Calculated properties

## H_fcc/Ru(0001) at θ_H = 1, N atom (in C11H24HfN3, which has no bond to the surface; bonded to 2 C and Hf; one of 2 alike) of reacted HfCp(NMe2)3 (turned into C11H24HfN3 (with H from the slab, with no bond to the surface)), coverage 0.99 per nm²
r2SCAN on r2SCAN+rVV10 geometries results
remark: other products may be lower; the hole is probably overscreened in this small cell; a charge-transfer final state, so the main line may lie higher
net Bader charge of the core-ionized nitrogen atom, core-hole charge included: -1.19 e
change in adsorbate Bader electron population from the ground state to the core-hole state (overestimates electron transfer): 0.58

## Al-doped Si (Fd-3m, 9.2×10²⁰ cm⁻³, 1.85 at.% substitutional Al), periodic array of neutral dopants, at the undoped r2SCAN lattice, site symmetry -43m
r²SCAN results
remark: not checked against measurements
mean Al nearest-neighbour bond length: 2.413 Å
Al off-center displacement: 0.00 Å
avg. NN bond length of the replaced host atom (undoped): 2.357 Å

## α-Al2O3 (0001) (hydroxylated, bridging OH: 15.3 nm⁻²), surface O atom (bonded to 2 Al, and to Zr of the adsorbate; level with the adsorbate-free surface's top heavy atom; one of 2 alike) beside the adsorbed product of the step O-H* + O-ZrCl3* → (O)2ZrCl2* + HCl (earlier: ZrCl4 binds at O-H and loses Cl as HCl), coverage 0.73 per nm²
r2SCAN on r2SCAN+rVV10 geometries results
remark: the product may have lower forms
ground-state QTAIM charge of O: -1.43 e
net Bader charge of the core-ionized oxygen atom, core-hole charge included: -0.86 e

## hydroxylated w-ZnO(0001) with a bridging OH coverage of 5.6 nm⁻², surface Zn atom (bonded to 4 O; 1.2 Å below the adsorbate-free surface's top heavy atom; one of 2 alike) beside the adsorbed product of the step OH* + aniline → NHPh* + H2O, coverage 0.92 per nm²
PBEsol ΔSCF on r2SCAN+rVV10 geometries results
remark: the slab has an unscreened polarization field; the slab's own field lowers the top's lines by roughly 0.2 eV against the substrate's; its calibration, in a metal, may not carry over; the product may have lower forms
EB(Zn 2p3/2) (adsorbate-free surface E_vac = 0, calibrated to one experimental line): 1024.31 eV

## reaction 2 MoOCl4(g) + 7/2 SiH3N(CH3)2(g) → MoSi2(s) + MoO2Cl2(g) + 3/2 SiCl4(g) + 7/2 CH3NCH2(g) + 7 H2(g)
CCSD(T) with measured sublimation enthalpies and rev-vdW-DF2's formation energy of the solid results
heat of reaction at 298 K (ΔH): -3.01 eV

## loss of one H atom from adsorbed CH3CH2CH3 to the surface, forming CH3CH2CH2* and H*, on Si-terminated TaSi2(10-12)
harmonic transition-state theory on r2SCAN+rVV10//rev-vdW-DF2 results
remark: the same calculation in rev-vdW-DF2 missed its lab check on barriers
log10 of the rate constant of the forward reaction in s⁻¹ at 200 °C: -0.6
log10 of the rate constant of the forward reaction in s⁻¹ at 300 °C: 1.4
log10 of the rate constant of the forward reaction in s⁻¹ at 400 °C: 2.9
log10 of the reverse rate constant in s⁻¹ at 300 °C, per site at unit coverages: -1.0
common logarithm of the reaction probability per molecule striking the surface from the gas at 300 °C: -10.8

## Ir(111)-(2×2)-O (θ = 1/4, fcc sites), Cl atom (in Cl5W; bonded to W, and to Ir of the surface; one of 2 alike) of reacted WCl6 (split into Cl5W (on Ir and O) and Cl (on Ir)), coverage 0.98 per nm²
r2SCAN+rVV10 results
remark: other products may be lower
bond length d(Cl-W): 2.51 Å
r(Cl_ads–Ir_surf): 2.43 Å
height h above the top non-H atom of the adsorbate-free slab: 1.2 Å

## diamond cubic Si (Fd-3m), vacancy of Si next to interstitial H, in its lowest form at each charge
HSE06 results
ε(+1/0) − E_VBM at ΔV/V = -1.5% (hydrostatic): 0.133 eV
ε(+1/0) − E_VBM at ΔV/V = +1.5% (hydrostatic): 0.245 eV
charge transition level ε(+1/0) relative to the VBM at +2% biaxial strain in the (001) plane, most favorable defect orientation: 0.045 eV
ε(+1/0) − E_VBM for the lowest-energy orientation under [110] uniaxial stress at +1% strain: 0.178 eV

## Mo(110) with one threefold-site O atom per two top-layer Mo atoms (2×1 periodicity), O atom (bonded to C and Si, and to Mo of the surface) of intact adsorbed SiMe3(OMe), coverage 0.89 per nm²
PBEsol ΔSCF on r2SCAN+rVV10 geometries results
remark: its lab check passed, but had no case like this; at best metastable, as a reacted form is lower
EB(O 1s) (EF = 0, calibrated to one experimental line): 532.61 eV

## clean W(110) vs. amorphous SiO2 with 4.1 OH/nm², initial uptake of tetrakis(ethylmethylamido)hafnium after the inhibitor acetylacetone (enol) (100 Pa; a layer with a one-molecule gap in each cell wherever it stays), precursor at 10 Pa
transition-state theory on r2SCAN+rVV10 (no better than guessing on published processes) results
remark: this method missed its lab check on sticking probabilities; first steps on ideal surfaces, not a film's selectivity; one patch of a glass that a learned potential made; the slab has a lower form; this approach missed its lab check on selectivity; uptake on SiO2 may be too high; uptake on W(110) is rough
log10 of the relative uptake rate on W(110) versus SiO2 at 150 °C: -4.2
log10 of the relative uptake rate on W(110) versus SiO2 at 250 °C: -5.5
log10 of the relative uptake rate on W(110) versus SiO2 at 350 °C: -6.4

## amorphous indium gallium zinc oxide with an atomic ratio of In:Ga:Zn = 1:3:2, Ga atom (bonded to 4 O; 3.94 Å from the defect) at interstitial H (charge -1; as a hydroxyl; nearest metals Zn at 2.2 Å, Ga at 2.5 Å, Ga at 2.7 Å, In at 2.8 Å and Ga at 3.0 Å)
r²SCAN results
remark: such values missed their lab check; a learned potential made the glass; it may ionize in a larger cell; metals trap two of the electrons, and in HSE06 such forms are almost never as stable as charge +1; includes a lasting rearrangement of the glass
gallium-71 quadrupolar coupling C_Q: -12.1 MHz
asymmetry ηQ of the quadrupole coupling tensor: 0.56

## an isolated pair of neutral B and Re atoms, lowest electronic state found, relative to the separate atoms
scalar-relativistic ωB97M-V results
remark: not checked against measurements
interaction energy at a separation of 0.5 Å: 583.3 eV
interaction energy at a separation of 0.6 Å: 326.6 eV

## the reaction Cu(Me-amd)* → Cu(CH3NC(CH3)NCH2)* + H* on Cu(111), Me-amd: N,N'-dimethylacetamidinate
rev-vdW-DF2 results
C-H separation at the saddle point for the dissociating bond: 1.79 Å
abs(ν_imag) at the TS, rigid slab: 781 cm⁻¹
q_Bader(ads) at the TS: -0.20 e
ZPE correction to the forward barrier: -0.21 eV

## perovskite SrTiO3 with 1 Ca for Ti and 1 O vacancy in 4 formula units, lowest arrangement found, stress-free, space group Cm
DD-PBE0 on r2SCAN+rVV10 geometries results
remark: not checked against measurements; the perovskite cell is partly reconstructed
calculated band gap Eg: 4.2 eV

## amorphous indium gallium zinc oxide with an atomic ratio of In:Ga:Zn = 2:1:2, In atom (neighbours O at 2.10, 2.11, 2.17, 2.24 and 2.25 Å; nearest metal In at 3.10 Å; 3.14 Å from the defect) at an O vacancy (charge +1; the missing O was bonded to 2 Ga and 1 Zn; nearest metals Ga at 1.7 Å, Zn at 2.0 Å, Ga at 2.3 Å, Zn at 3.0 Å and In at 3.1 Å)
LAK on r2SCAN geometries results
remark: not checked against measurements; a learned potential made the glass; it may ionize in a larger cell; the isotropic part lacks core polarization; this form is never the stable one in HSE06
¹¹⁵In isotropic hyperfine coupling constant: 73.0 MHz
smallest-magnitude principal value of the ¹¹⁵In hyperfine tensor: 72.0 MHz
middle eigenvalue of the In-115 hyperfine matrix (ordered by magnitude): 73.0 MHz
¹¹⁵In hyperfine interaction along the principal axis of strongest coupling: 74.0 MHz

## BN (F-43m), Si on N's site, charge +2, 3 unpaired electrons
r²SCAN results
isotropic on-site force constant of Si: 27.6 eV/Å²

## SiH3F on Ni/Si-terminated NiSi(111)
r2SCAN+rVV10//rev-vdW-DF2 results
remark: the same calculation in rev-vdW-DF2 missed its lab check on binding energies
adsorption free energy in the harmonic approximation at 200 °C and 10 Pa: 0.73 eV
adsorption free energy in the harmonic approximation at 300 °C and 10 Pa: 0.94 eV
adsorption free energy in the harmonic approximation at 400 °C and 10 Pa: 1.14 eV

## gaseous MoCpF2, name: (cyclopentadienyl)difluoromolybdenum
PBE0-D3(BJ)//ωB97X-D3(BJ) results
remark: not checked against measurements; a ground state's spin is unsure
first vertical ionization energy: 7.72 eV
adiabatic ionization potential: 7.05 eV
EA_v: 0.94 eV
EA_ad: 1.20 eV

## gaseous Ni(OAc)2⁻, doublet, anion of: bis(acetato)nickel
ωB97X-D3(BJ) results
min. Ni-O distance (centre to ligand): 2.135 Å
center-to-ligand d_max(Ni–O): 2.166 Å
smallest O–Ni–O bond angle: 62 deg
∠(O–Ni–O)_max: 180 deg

## S occupying Al sites at a symmetric tilt boundary in CsCl-type RuAl (Σ = 5, boundary plane (310), tilt axis [001]), 3.55 solute atoms per nm²
PBEsol + Landauer transport results
remark: the same calculation in r2SCAN missed its lab check on pure metals' clean boundaries; may not be converged
RA_doped − RA_clean: 0.080 fΩ m²
AR: 2.33 fΩ m²
average reflection probability R: 75.4 %
Landauer conductance per unit area: 0.3238 ×10¹⁵ S/m²

## diamond-cubic germanium (Fd-3m, cubic), Au(Ge), with the pure elements as reservoirs
HSE06 results
remark: an unsure finite-size correction; not checked against measurements
defect formation energy E^f for a mid-gap Fermi level: 1.51 eV
stable charge state q at midgap EF: -1 e
defect formation energy ΔHD,q (q = +1, EF = EV): 1.48 eV
defect formation energy ΔHD,q (q = 0, EF = EV): 1.56 eV
defect formation energy ΔHD,q (q = -1, EF = EV): 1.89 eV

## gaseous InMe(NH2)2, name: diamido(methyl)indium
binary-encounter-Bethe (BEB) theory on Hartree-Fock orbitals with an ωB97M-V threshold results
remark: not checked against measurements
maximum total electron-impact ionization cross section: 12.3 Å²
incident electron energy at maximum ionization cross section: 78 eV

## fluorine-terminated bixbyite-type In2O3(111) with a F surface density of 3.4 nm⁻², ligand transfer F* + Si(CH3)3(NMe2) → NMe2* + SiF(CH3)3, which hands NMe2 to a top In atom (originally bonded to 3 O and 3 F), 1.78 nm² cell
r2SCAN+rVV10 results
remark: the product has a lower form
r(N–In) for the newly formed bond, product: 2.23 Å

## monoclinic HfZrO4 (hafnium zirconate) (Pc, monoclinic), interstitial Cu diffusion, an ordered alloy, path: the lowest for long-range travel along one line, charge +2
r²SCAN results
remark: a rival form or path lies close; the supercell may bias an open shell's anisotropy; not checked against measurements
migration barrier at a hydrostatic volumetric strain of -1.5%: 1.976 eV
migration barrier at a hydrostatic volumetric strain of +1.5%: 1.875 eV
migration energy at -2% biaxial strain in the (001) plane: 2.025 eV
migration energy at +2% biaxial strain in the (001) plane: 1.868 eV
migration energy at -1% strain under uniaxial stress along [100]: 1.944 eV
migration energy at +1% strain under uniaxial stress along [100]: 1.903 eV